low-density a-InGaZnO<sub>4</sub> model with ρ = 4.75 g·cm⁻³, 11 O atoms (those within 4 Å of the defect) at an O vacancy holding one H (charge +1; as H on metal; the missing O was bonded to 1 In and 3 Zn; nearest metals Zn at 1.9 Å, In at 1.9 Å, Zn at 2.0 Å, Zn at 3.1 Å and Zn at 3.2 Å) / r2SCAN meta-GGA (remark: not checked against measurements; a learned potential made the glass; without the cell's charged background, about 0.2 eV higher per unit of positive charge) / initial-state contribution to the mean oxygen 1s binding-energy shift from the same atoms in the absence of the defect 0.03 eV
Si<sub>3</sub>N<sub>4</sub>(0001) (β phase, NH<sub>2</sub>: 6.0 nm⁻², NH: 6.0 nm⁻²), Ta atom (in Cl4H5HfN3Ta; bonded to 2 N and 4 Cl) of the adsorbed product of the step Hf-N-H* + TaCl5 → Hf-N-TaCl4* + HCl (earlier: HfCl4 binds at N-H and loses Cl as HCl, then NH3 replaces the grafted group's Cl with NH2, releasing HCl (three times)), 0.67 nm⁻² coverage / PBEsol ΔSCF on r2SCAN+rVV10 geometries (remark: its lab check passed, but had no case like this; its calibration, in a metal, may not carry over; the product may have lower forms; less sure for a transition metal in a compound) / binding energy E<sub>b</sub> of the tantalum 4f7/2 level with respect to the vacuum level of the surface without adsorbates (calibrated to one measured line) 28.86 eV